Simulation summary

With DFT-r2SCAN, we obtain for orthorhombic Zr4NiRu3 in Pmmm a ρλ along the worst axis of 32.8 ×10⁻¹⁶ Ω m².
With DFT-r2SCAN, we obtain for NaSb(SO4)2 in C2/m a splitting of the top two valence bands of 1.03 eV.